{"formula": "SrSn5Te6", "sg": "C2/m", "xc": "PBEsol", "directionally averaged hole effective mass (harmonic mean) [m_e]": 0.094, "isotropic shear modulus μ (Hill approximation) [GPa]": 25.30, "Hill-averaged Young's modulus [GPa]": 63.79, "Poisson's ratio (Voigt–Reuss–Hill average)": 0.261, "polycrystalline longitudinal elastic wave velocity vl [km/s]": 3.543}
{"formula": "Rb5CuSbAs", "sg": "R3m", "xc": "rev-vdW-DF2", "elastic tensor component C13 [GPa]": 4.22, "elastic tensor component C33 [GPa]": 40.02, "elastic tensor component C44 [GPa]": 1.85, "Poisson's ratio (Voigt–Reuss–Hill average)": 0.350}